crystal & symmetry & case & theory & density of states within about 0.4 eV of the Fermi level [states/eV per atom] & spin polarisation near the Fermi level [%] & net spin moment of the cell [μB] & largest spin moment on one atom [μB] \\
\hline
monoclinic Co$_3$Ca$_2$O$_8$ & C2/m & N substitutional on O (N$_\text{O}$) (site 1 of 3), sublattice concentration 1/16 & BEEF-vdW & 0.482 & -61.94 & 6.986 & 0.846 \\